gas-phase reaction of Ir(acac)(CO)2 with BH3 to give IrH(CO)2 and BH2OC(CH3)(CHC(CH3)(O)) by ligand exchange, acac: acetylacetonate by r2SCAN-D4//ωB97X-D3(BJ) (remark: not checked against measurements) => enthalpy change from reactants to products at 298 K 12.9 kJ/mol
gas-phase dissociation InMeF2 → InF2 + CH3 by B2GP-PLYP-D3(BJ)//ωB97X-D3(BJ) (remark: not checked against measurements) => bond dissociation energy D_0 2.67 eV
h-BN-like AlN with 4.17% B substitution on the cation sublattice, layers constrained to be planar, epitaxially strained to the (0001) plane of the wurtzite phase at 0% biaxial strain, single Al46B2N48 SQS by r2SCAN+rVV10 => CN_eff(Al) 3.5, mean bond length of aluminum atoms 1.818 Å, CN_eff(B) 3.0, mean bond length of boron atoms 1.496 Å, CN_eff(N) 3.3, mean bond length of nitrogen atoms 1.785 Å
amorphous Si3N4 with 4.3 NH2 and 4.3 NH per nm², reaction [C4H6O2]H* + RuO4 → [C4H6O2]ORuO2(OH)* at a full inhibitor layer of butanoic acid (bound by nPrCOOH + NH2* → C4H7O2* + NH3; 4.3 per nm²), 1.16 nm² cell, gas at 10 Pa by transition-state theory on HSE06-D3(BJ)//r2SCAN+rVV10 (remark: not checked against measurements; its edge-sharing tetrahedra may be unusually reactive; its electronic state is in doubt; one patch of a glass that a learned potential made; the slab has a lower form; with estimated vibrations) => log10 of the site-normalised net rate (s⁻¹) at 150 °C, parallel reactions not considered -4.8, log10 of the site-normalised net rate (s⁻¹) at 250 °C, parallel reactions not considered -3.7, log10 of the site-normalised net rate (s⁻¹) at 350 °C, parallel reactions not considered -2.9
pair of neutral Ni and Nb atoms in vacuum, lowest electronic state found, relative to the separated-atom limit by scalar-relativistic Hartree-Fock (remark: not checked against measurements) => E_int at R = 1.2 Å 43.44 eV, E_int at R = 1.3 Å 28.29 eV, E_int at R = 1.4 Å 19.25 eV, E_int at R = 1.5 Å 13.93 eV, E_int at R = 1.6 Å 10.44 eV, E_int at R = 1.8 Å 5.622 eV
heavily doped SiGe (F-43m) with 3.7% substitution of Ge by B ([B] = 8.7×10²⁰ cm⁻³), ordered alloy, periodic dopants in charge state q = 0, undoped lattice parameters from r2SCAN, w/o SOC by HSE06 on r2SCAN geometries (remark: not checked against measurements) => Fermi level position below the VBM in a rigid-band model of the undoped host with the same number of holes 0.323 eV, density of states at EF with the host bands unperturbed and EF shifted to give the same hole concentration 4.3e+21 per eV per cm³
amorphous Ga2O3, O atom (bonded to 3 Ga at 1.81 to 2.04 Å), defect-free, quenched sample 2 by r2SCAN (remark: such values missed their lab check; a learned potential made the glass) => ¹⁷O quadrupole coupling C_Q (eQV_zz/h) 4.99 MHz, ηQ 0.73
O_i in a-InGaZnO4, at a site where it rests at charge 0 as a peroxide ion, with O bonded to Ga at 1.91 Å, Ga at 2.08 Å, and O bonded to Zn at 2.00 Å, In at 2.17 Å, Fermi level at the conduction band minimum, against ½O2 by DD-PBE0 (remark: a learned potential made the glass; not checked against measurements, and a related check on crystals missed; a single hole may be bound too weakly; one site in one model; a lower form of another sort isn't counted) => E_f (q = -1) 0.20 eV